DFT results

crystal  symmetry  functional  result  lab value
RuIrO4  No. 65  r2SCAN  atomic volume 10.5 Å3/atom  -
FeRh2Cd  No. 123  PBEsol+DMFT at 600 K with a fixed double counting  magnetic-ion contribution to the states at the poorer edge of the DMFT gap (0 if there is no gap or a wide band sets it) 0.00 %; mean persistent Fe moment (DMFT) 2.93 μB  -
Mg4ZrN4  P-1  r2SCAN  magnetic moment per atom 0.00 μB per atom  -
Ag2CuPSe4  No. 82  r2SCAN  magnetic moment per atom 0.00 μB per atom  -
HgZn2Te2Se (3 1 0) surface  No. 36  r2SCAN+rVV10  surface energy σ 0.36 J m⁻²  -
zinc-blende CdTe  No. 216  r2SCAN+rVV10  calculated band-gap energy 1.18 eV  band gap 1.44 eV (β, 300 K)
Ba2AgScO4  P4/mmm  r2SCAN  bulk modulus K 91 GPa  -
Cu2CoO4  No. 227  r2SCAN+U  formation enthalpy -0.92 eV per atom  -
MnFe3Al  P21/c  r2SCAN+DMFT at 600 K with a fixed double counting, paramagnetic  energy gap from paramagnetic DMFT 0.0 eV; largest equal-time local moment along one axis in DMFT 3.00 μB; largest screened local moment along one axis from paramagnetic DMFT 2.50 μB  -
SrNi2Ge2  No. 139  derived from VASP (r2SCAN) and from the RPA on formation and cohesion (on r2SCAN's orbitals)  formation energy difference (RPA − DFT) 0.044 eV per atom  -
LaAs2  No. 14  HSE06  formation enthalpy -1.21 eV per atom  -
Ba5La3S8  No. 166  r2SCAN  formation enthalpy -2.39 eV per atom  -